Computed values

1. H2HgSnO4 in Pmc21: r²SCAN a-axis length 3.272 Å, b-axis length 4.914 Å, cell length c 11.03 Å, crystallographic density Dx 7.214 g cm⁻³, average nearest-neighbor distance 1.439 Å, shortest Hg–X distance (X in the first shell) 2.272 Å
2. MgPbF6 in P4/mmm: r²SCAN a-axis length 4.172 Å, cell length c 8.126 Å, crystallographic density Dx 4.056 g cm⁻³, average nearest-neighbor distance 2.058 Å, shortest Pb–X distance (X in the first shell) 2.027 Å, longest Pb–neighbour distance in the first coordination sphere 2.086 Å
3. SiCO4 in C2221, -1.2% uniaxial strain along [001]: PBEsol a-axis length 6.274 Å, b-axis length 6.275 Å, cell length c 6.162 Å, crystallographic density Dx 2.850 g cm⁻³, average nearest-neighbor distance 1.426 Å, shortest Si–X distance (X in the first shell) 1.629 Å
4. EuLaZn5Sn in Cmcm: PBE+U a-axis length 4.626 Å, b-axis length 16.80 Å, cell length c 9.222 Å